Q: What does r2SCAN give for BaKB5O9 [P2_1/c]?
A: The occupation n_3p per K atom is 6.0, the barycentre of the filled part of the K 3p band referenced to the valence band edge Ev is -11.17 eV, the occupation n_5p per Ba atom is 5.9, the barycentre of the filled part of the Ba 5p band referenced to the valence band edge Ev is -10.13 eV, the occupation n_2p per B atom is 1.1 and the barycentre of the filled part of the B 2p band referenced to the valence band edge Ev is -5.14 eV.

Task: estimate the r2SCAN result for ZnTi6Sb [Pm-3].
Answer: occupation n_3d per Ti atom 3.0, titanium 3d band centre (filled states only, Fermi level at zero) -1.25 eV, occupation n_3d per Zn atom 9.9, zinc 3d band centre (filled states only, Fermi level at zero) -7.00 eV, occupation n_5s per Sb atom 1.5 and antimony 5s band centre (filled states only, Fermi level at zero) -10.78 eV